| Crystal | Space group | System | Theory | Remark | FWHM at 0 K of the luminescence from hole capture by a centre of charge +1 [eV] |
|---|---|---|---|---|---|
| monoclinic HfO2 | P21/c | interstitial Ti, net spin 0 μB at charge +2 and 1 μB at charge +1 | HISS | the spin is unsure; a lower electronic state was found; the host also self-traps holes; such values missed their lab check | 0.51 |